Computed values

orthorhombic YRhC2 (No. 38), +2% uniaxial strain along [010], other dimensions held
functional: PBEsol
softest optical mode frequency at q = 0 (negative if unstable): 151.6 cm⁻¹

SrPdP (I41md)
functional: SG4
softest optical mode frequency at q = 0 (negative if unstable): 104.6 cm⁻¹